Al substituting for Zn in Sr3ZnN in R-3m (1 in 7) was studied in PBEsol, where its average DOS within approximately ±0.4 eV of the Fermi level equals 0.774 states/eV per atom.
Within rev-vdW-DF2, Zr substituting for Al in purple plague (AuAl2) in Fm-3m (1 in 32) (remark: doubtful) is found to have an average DOS within approximately ±0.4 eV of the Fermi level of 0.333 states/eV per atom.
SrCa₃Pd₄P₄ in Pmm2, orthorhombic was studied in PBEsol, where its average DOS within approximately ±0.4 eV of the Fermi level equals 0.414 states/eV per atom, its highest zone-center phonon frequency of the computed cell equals 347.6 cm⁻¹, its ν_VRH equals 0.323, its polycrystalline longitudinal elastic wave velocity v_l equals 5.011 km s⁻¹, its aggregate shear-wave velocity V_S equals 2.562 km s⁻¹ and its θ_D from elastic constants equals 315.3 K.
Within PBEsol, a neutral gold-on-silver antisite (Au_Ag) (site 2 of 2) in PdAu₁₂Ag₃ in P4/mmm, tetragonal (32-atom cell) is found to have an average DOS within approximately ±0.4 eV of the Fermi level of 0.315 states/eV per atom.
Within r2SCAN, a substitutional platinum impurity at the palladium site (Pt_Pd) (site 2 of 4) in Pd₉Cu₂Bi in P4/mmm, tetragonal (1 in 18) is found to have an average DOS within approximately ±0.4 eV of the Fermi level of 0.785 states/eV per atom.
Within optB86b-vdW, Zr₃AuN in Pm3̄m, cubic is found to have an average DOS within approximately ±0.4 eV of the Fermi level of 0.709 states/eV per atom.
Within PBEsol, a neutral V-on-Nb antisite (site 2 of 2) in Nb2WVS8 in Pmm2 (24-atom cell) is found to have an average DOS within approximately ±0.4 eV of the Fermi level of 0.582 states/eV per atom, a DOS spin polarization near E_F of -1.33 %, a total spin moment per cell of 1.429 Bohr magnetons and a largest atomic spin magnetic moment of 0.820 Bohr magnetons.
C substituting for N (site 2 of 3) in Nb4VN5 in P-6m2 (1 in 20) was studied in r2SCAN+D3(BJ), where its average DOS within approximately ±0.4 eV of the Fermi level equals 0.215 states/eV per atom.
CrNiP in P6̄2m, hexagonal was studied in r2SCAN, where its average DOS within approximately ±0.4 eV of the Fermi level equals 0.429 states/eV per atom, its DOS spin polarization near E_F equals 31.46 % and its largest atomic spin magnetic moment equals 3.018 Bohr magnetons.
Within r2SCAN+D3(BJ), ZrTaMo₂S₈ in P6̄m2, hexagonal is found to have an average DOS within approximately ±0.4 eV of the Fermi level of 0.286 states/eV per atom.
Mg₄Pd₃ in R3̄, rhombohedral was studied in HSE06 (remark: doubtful), where its average DOS within approximately ±0.4 eV of the Fermi level equals 0.326 states/eV per atom.
A substitutional gadolinium impurity at the scandium site (Gd_Sc) (8-fold site) in Sc₅Si₃ in P6₃/mcm, hexagonal (1 in 20) was studied in r2SCAN, where its average DOS within approximately ±0.4 eV of the Fermi level equals 0.589 states/eV per atom, its DOS spin polarization near E_F equals 4.48 %, its total spin moment per cell equals 8.288 Bohr magnetons and its largest atomic spin magnetic moment equals 6.942 Bohr magnetons.
Within HSE06+D3(BJ), a neutral selenium vacancy (V_Se) (site 1 of 6) in Hf₄SSe₆Te in P3m1, trigonal (36-atom cell) is found to have an average DOS within approximately ±0.4 eV of the Fermi level of 0.253 states/eV per atom.
Pd₂AuSnSb in P3m1, trigonal was studied in LDA, where its average DOS within approximately ±0.4 eV of the Fermi level equals 0.412 states/eV per atom.
A substitutional silicon impurity at the aluminum site (Si_Al) (5-fold site) in La₂AuZn₄Al₃ in P4̄m2, tetragonal (1 in 12) was studied in r2SCAN, where its average DOS within approximately ±0.4 eV of the Fermi level equals 0.424 states/eV per atom.
A substitutional zinc impurity at the aluminum site (Zn_Al) in IrAl₂O₆ in P4₂/mnm, tetragonal (1 in 8) was studied in HSE06, where its average DOS within approximately ±0.4 eV of the Fermi level equals 0.213 states/eV per atom.
Within PBEsol, a substitutional copper impurity at the iron site (Cu_Fe) in Sc₃Fe₂Co₇ in R3̄m, rhombohedral (1 in 6) is found to have an average DOS within approximately ±0.4 eV of the Fermi level of 1.179 states/eV per atom, a DOS spin polarization near E_F of -40.80 %, a total spin moment per cell of 32.35 Bohr magnetons and a largest atomic spin magnetic moment of 2.296 Bohr magnetons.
Within PBEsol, NiAl₆ in R3̄, rhombohedral is found to have an average DOS within approximately ±0.4 eV of the Fermi level of 0.372 states/eV per atom.
Within r2SCAN, a neutral helium interstitial defect (Heᵢ) in SrPdZnGe₂ in I4̄m2, tetragonal (25-atom cell) is found to have an average DOS within approximately ±0.4 eV of the Fermi level of 0.310 states/eV per atom.
A substitutional tin impurity at the antimony site (Sn_Sb) (next to 6 Zr) in HfZrBiSb in P3̄m1, trigonal (1 in 8) was studied in PBEsol, where its average DOS within approximately ±0.4 eV of the Fermi level equals 0.402 states/eV per atom.
Pd2P in Cmc21 was studied in r2SCAN, where its average DOS within approximately ±0.4 eV of the Fermi level equals 0.319 states/eV per atom.
Zn substituting for Mn in MnGe2 in I4/mcm (1 in 8) was studied in PBEsol, where its average DOS within approximately ±0.4 eV of the Fermi level equals 0.636 states/eV per atom, its DOS spin polarization near E_F equals 4.16 % and its largest atomic spin magnetic moment equals 1.520 Bohr magnetons.
Within PBEsol, Ru₇Ni₃ in P6̄m2, hexagonal is found to have an average DOS within approximately ±0.4 eV of the Fermi level of 1.135 states/eV per atom, a DOS spin polarization near E_F of -16.09 %, a G_VRH of 152.4 GPa, a VRH-averaged elastic modulus E of 390.4 GPa, an elastic tensor component C11 of 532.0 GPa and an elastic tensor component C12 of 202.1 GPa.
A neutral silicon-on-titanium antisite (Si_Ti) in TiNi₅Si in P4/mmm, tetragonal (28-atom cell) was studied in r2SCAN, where its average DOS within approximately ±0.4 eV of the Fermi level equals 0.280 states/eV per atom.
Within HSE06, Sc₃Cu in Immm, orthorhombic is found to have an average DOS within approximately ±0.4 eV of the Fermi level of 0.796 states/eV per atom.
A substitutional cerium impurity at the lanthanum site (Ce_La) in CaLa₂Cu₃ in P4/mmm, tetragonal (1 in 8) was studied in r2SCAN, where its average DOS within approximately ±0.4 eV of the Fermi level equals 0.993 states/eV per atom.
Ca₂LaYGa₄Ge₄ in C2/m, monoclinic was studied in PBEsol, where its average DOS within approximately ±0.4 eV of the Fermi level equals 0.355 states/eV per atom.
Within HSE03, Y₆PtTe₃S₂ in C2/m, monoclinic is found to have an average DOS within approximately ±0.4 eV of the Fermi level of 0.371 states/eV per atom.
A neutral oxygen interstitial defect (Oᵢ) in Ta₃AlB₈ in P6/mmm, hexagonal (48-atom cell) was studied in HSE06, where its average DOS within approximately ±0.4 eV of the Fermi level equals 0.198 states/eV per atom.
A neutral zinc vacancy (V_Zn) (5-fold site) in Sr₂Pd₄Zn₃In in P4̄m2, tetragonal (30-atom cell) was studied in HSE06, where its average DOS within approximately ±0.4 eV of the Fermi level equals 0.320 states/eV per atom.
Within HSE12, a substitutional mercury impurity at the gallium site (Hg_Ga) (next to 5 Ga, 1 Sn and 6 Ti) in Ti₄Ga₅Sn in P4/m, tetragonal (1 in 15) is found to have an average DOS within approximately ±0.4 eV of the Fermi level of 0.332 states/eV per atom.
AuCu2GaTe4 in Amm2 was studied in HSE06, where its average DOS within approximately ±0.4 eV of the Fermi level equals 0.352 states/eV per atom.